{"formula": "gaseous Co(iPr-amd)3", "case": "iPr-amd: N,N'-diisopropylacetamidinato", "xc": "PBE0-D3(BJ)", "r_min(Co–N), centre to ligand [Å]": 1.933, "maximum Co-N distance between the central atom and its ligands [Å]": 1.992, "IAO partial charge of the central Co atom [e]": 1.17, "q_Bader(Co), central atom [e]": 1.34}
{"formula": "hydroxylated m-ZrO2(-111), bridging OH coverage 4.5 nm⁻²", "case": "reaction O-H* + Ru(tmm)(CO)3 → O-Ru(CO)3(tmm·H)* (Ru(tmm)(CO)3 = tricarbonyl(trimethylenemethane)ruthenium) at a full inhibitor layer of butylphosphonic acid (bound by BuPO3H2 + OH* → PC4H10O3* + H2O; 4.5 per nm²), at a gas pressure of 10 Pa, in a 1.33 nm² simulation cell", "xc": "transition-state theory on rev-vdW-DF2//r²SCAN+rVV10", "remark": "not checked against measurements; a structure isn't fully relaxed; from a constrained structure, not a true saddle; other bonds change too; the reference layer relaxed to a lower form; with estimated vibrations", "lg(k/s⁻¹) for the reaction starting from the adsorbed state, 250 °C": -57.6}
{"formula": "an adlayer of NO on Si-terminated IrSi(011) (axes b < a < c)", "case": "1.57 nm² cell", "xc": "RPBE//rev-vdW-DF2", "remark": "not checked against measurements; the surface itself rearranges; lies above a mixture of thinner and denser layers in rev-vdW-DF2", "average binding energy per adsorbate at 8.9 per nm², with negative meaning bound [eV]": -0.66, "average binding energy per adsorbate at 9.5 per nm², with negative meaning bound [eV]": -0.59}
{"formula": "polar Pca2₁ ZrO2 with cation-site Ga and anion-site F fractions of 3.12% and 1.56% respectively", "case": "no applied stress, one quasirandom Zr31GaO63F supercell, single-domain homogeneous reversal by way of the T phase (P4_2/nmc)", "xc": "r2SCAN", "remark": "not checked against measurements", "polarization reversal barrier [meV per formula unit]": 34.4, "total energy change on polarization reversal with the dopant configuration frozen [meV per formula unit]": 11.2, "spontaneous polarisation along c, taken as half the switched charge [μC/cm2]": 47.6}
{"formula": "the gas-phase dissociative electron attachment e⁻ + C6F14 → CF3CF2CF2CF2CF2CF2⁻ + F", "case": "parent molecule: perfluorohexane", "xc": "r²SCAN-D4//ωB97X-D3(BJ)", "remark": "not checked against measurements", "thermochemical threshold at 0 K [eV]": 3.25}
{"formula": "bare TiN(100) versus amorphous SiO2 with 4.1 OH per nm²", "case": "initial uptake of MoCl5 after the inhibitor trimethoxy(propyl)silane (100 Pa; a layer with a one-molecule gap in each cell wherever it stays), under 10 Pa of precursor", "xc": "transition-state theory on r²SCAN+rVV10 (no better than guessing on published processes)", "remark": "this method missed its lab check on sticking probabilities; first steps on ideal surfaces, not a film's selectivity; one patch of a glass that a learned potential made; the slab has a lower form; this approach missed its lab check on selectivity; uptake on SiO2 may be too low; uptake on TiN(100) may be too high", "log10(rate on TiN(100) / rate on SiO2) at 250 °C": 1.0, "log10(rate on TiN(100) / rate on SiO2) at 400 °C": 1.8, "log10(rate on TiN(100) / rate on SiO2) at 550 °C": 2.2}
{"formula": "α-cristobalite SiO2(101) with 4.9 single silanols per nm²", "case": "etch step (*O)3Si(NH2) + HF(g) + H2O(g) → (*O)3SiF + H2O(g) + NH3(g) (HF replacing NH2, with H2O as the proton's relay), 1.63 nm² cell", "xc": "r²SCAN+rVV10", "post-reaction outward dipole of the simulation cell minus that of the pre-reaction surface (any gas-phase product excluded) [e Å]": -0.16}
{"formula": "P substituting for Si at the coincidence interface of Si-terminated CoSi2(111) with two sheets of graphene", "case": "solute density one per 1.10 nm², 3:7 coincidence cell, 10.9° rotation, graphene strained by 0.1% and 0.1%", "xc": "rev-vdW-DF2", "remark": "the same calculation in r2SCAN missed its lab check; an idealized interface, with no sites tried inside the graphene", "Rice-Wang ΔW_sep per solute, solute retained on the cleaved CoSi2 surface (< 0 embrittling) [eV]": 0.01}
{"formula": "SiH3SiHSiH3* → SiH3SiH* + SiH3* on Co/Si-terminated CoSi(100)", "xc": "optB88-vdW//rev-vdW-DF2", "remark": "the same calculation in rev-vdW-DF2 missed its lab check", "barrier height from the adsorbed reactant to the transition state [eV]": 0.96}
{"formula": "clean Mo(110) surface", "case": "F atom (bonded to 3 Mo of the surface; one of 2 alike) of reacted XeF2 (split into Xe (on Mo) and 2 × F (on Mo)), at a coverage of 0.89/nm²", "xc": "PBEsol ΔSCF on r²SCAN+rVV10 geometries", "remark": "not checked against measurements; other products may be lower", "F 1s CLS vs. Xe-bonded F in gas-phase XeF2 (WF of the adsorbate-free surface added) [eV]": -1.97}
{"formula": "amorphous Si3N4 with 4.3 NH2 and 4.3 NH per nm²", "case": "tricarbonyl(trimethylenemethane)ruthenium adsorbed on a full inhibitor layer of 2,2,6,6-tetramethyl-3,5-heptanedione (enol) (bound by Hthd + NH2* → C11H19O2* + NH3; 1.7 per nm²), 1.16 nm² cell, gas at 10 Pa", "xc": "transition-state theory on r²SCAN+rVV10", "remark": "not checked against measurements; one patch of a glass that a learned potential made; the slab has a lower form; with estimated vibrations", "lg θeq for molecular adsorption at 250 °C, with no reactions considered": -9.4}
{"formula": "amorphous SiBCN containing 8 atomic percent hydrogen (modeled as Si28B24N54C8H10)", "case": "reaction Si-C + HF → Si-F + H-C of one molecule with one Si-C bond, one 1.82 Å Si-C bond singled out for a low TS, attacked Si center bearing 3 N and 1 C, outgoing C attached to 1 B and 2 Si with its other bonds 106° and 133° from the one that breaks", "xc": "rev-vdW-DF2 on r²SCAN+rVV10 geometries", "remark": "not checked against measurements; the glass is a bond-switching model; other bonds change too; this glass's gap and easiest reactions may be those of defects; counted from a lower form of the glass", "energy of the pre-reaction complex relative to the gas-phase molecule and the bare glass [eV]": -0.70}
{"formula": "WO3(001) (monoclinic, clean surface)", "case": "surface O atom (bonded to W; level with the surface's top heavy atom; one of 4 alike)", "xc": "r²SCAN+rVV10", "interatomic distance between bonded O and W atoms [Å]": 1.69}
{"formula": "cubic diamond (carbon)", "case": "manganese at a substitutional site, in its lowest form at each charge", "xc": "HSE06", "isotropic elastic dipole in charge state -1 with the Fermi level at the VBM (positive for lattice expansion) [eV]": 26.3}
{"formula": "isolated neutral Ca–Tc atom pair", "case": "unrestricted formalism, lowest electronic state obtained", "xc": "scalar-relativistic Hartree-Fock", "remark": "unlike r2SCAN's", "number of excess majority-spin electrons at a distance of 1.6 Å": 3}
{"formula": "an interstitial O2 molecule in amorphous InGaZnO4 of low density (4.75 g/cm³)", "case": "at a site beside a void where it rests at charge 0 as a triplet O2 molecule, with O bonded to no metal, and O bonded to no metal", "xc": "HISS", "remark": "a learned potential made the glass; not checked against measurements, and a related check on crystals missed; one site in one model", "(0/-) defect level below the bottom of the conduction band [eV]": 0.80}
{"formula": "clean Ru(0001) surface", "case": "inhibitor layer of N,N-dimethylaniline (bound by PhNMe2 → C8H10N* + ½ H2), 1.57 nm² of surface per supercell", "xc": "rev-vdW-DF2//r²SCAN+rVV10", "remark": "r2SCAN+rVV10 missed its lab check on layers' densities and losses", "maximum coverage before sites run out or added molecules gain over 2.0 eV less than the first [molecules per nm²]": 1.9}
{"formula": "isolated neutral C–Ru atom pair", "case": "unrestricted formalism, lowest electronic state obtained", "xc": "scalar-relativistic r²SCAN", "number of excess majority-spin electrons at a distance of 0.15 Å": 2, "number of excess majority-spin electrons at a distance of 0.2 Å": 0.00, "number of excess majority-spin electrons at a distance of 0.25 Å": 0.00, "number of excess majority-spin electrons at a distance of 0.3 Å": 0.00, "number of excess majority-spin electrons at a distance of 0.35 Å": 0.00, "number of excess majority-spin electrons at a distance of 0.4 Å": 0.00}
{"formula": "a Ga dangling bond (backed by three N) near the interface of Si3N4 on the polar faces of Al0.25Ga0.75N", "case": "0.6 Å into the Al0.25Ga0.75N from interface 1, the metal face, (0001), of Al0.25Ga0.75N against Si3N4, total charge 0, reaction: Ga-H + HF → Ga-F + H2", "xc": "r²SCAN+rVV10", "remark": "one path at one site in one model; the bonds that change differ from those named; not checked against measurements", "EFS relative to isolated neutral passivated site + HF(g) [eV]": -0.84, "E(separated products) − E(separated reactants) [eV]": -1.54}
{"formula": "4H-silicon carbide", "case": "boron in an interstitial position (B_i), 4H polytype, charge +3, atom: Si with 4 C at 1.83 to 1.94 Å and 1 B at 2.31 Å, 2.3 Å from the defect", "xc": "PBEsol ΔSCF on r²SCAN geometries", "remark": "such values missed their lab check; the frozen core may make Si's shifts 10 to 20% too large", "Si 2p core-level shift relative to the same site in the perfect crystal [eV]": 1.62, "ΔEB(Si 2p) relative to the perfect-crystal Si site average [eV]": 1.60}
{"formula": "Al0.83Sc0.17N in the flat-layer P6_3/mmc-type hexagonal structure (planarity imposed), 8.33% of cation sites occupied by Y", "case": "zero pressure, one Al36Sc8Y4N48 SQS", "xc": "HSE06 on r²SCAN+rVV10 geometries", "remark": "not checked against measurements", "VBM position with the wurtzite VBM as zero, anion-aligned [eV]": 1.26, "conduction band minimum relative to that of the wurtzite phase, anion-aligned [eV]": -0.43}
{"formula": "a-InGaZnO (In:Ga:Zn = 5:1:3)", "case": "mean spectrum of 8 random O atoms, no defects, quench #1, broadening = 1 eV, energy calibrated to expt. ZnO peak", "xc": "r²SCAN with a full core hole", "remark": "such values missed their lab check; a learned potential made the glass", "O K-edge absorption onset at a cross section of 0.25 Mb [eV]": 531.65, "centroid energy of the O K-edge absorption spectrum between 528 and 548 eV [eV]": 538.25, "X-ray absorption peak energy Ep (O K edge, 1st of 2 peaks) [eV]": 533.7, "O K-edge photoabsorption peak location (no. 2 of 2) [eV]": 537.2}
{"formula": "amorphous SiOCN containing 11 atomic percent hydrogen (modeled as Si40O40N18C10H14)", "case": "one He atom, bottleneck ring of one model cell (8 Si, 1 C, 2 N, 5 O), center-to-nearest-atom distance 2.13 Å in the undisturbed glass, minimum contact distance 2.19 Å (He···H)", "xc": "r²SCAN+rVV10", "remark": "not checked against measurements; the glass is a bond-switching model", "permeation barrier (highest point on the lowest-barrier path through the glass, relative to the free gas) [eV]": 0.05, "migration barrier from the lowest-energy site to the highest saddle point on the most favorable path through the glass [eV]": 0.09, "ZPVE contribution to the permeation energy barrier [eV]": 0.03}
{"formula": "reaction HNiPr2(g) + e⁻ → CH3CHNHCH(CH3)2⁻(g) + CH3(g)", "case": "parent molecule: diisopropylamine", "xc": "PBE0-D3(BJ)//ωB97X-D3(BJ)", "remark": "not checked against measurements", "thermochemical threshold at 0 K [eV]": 3.78}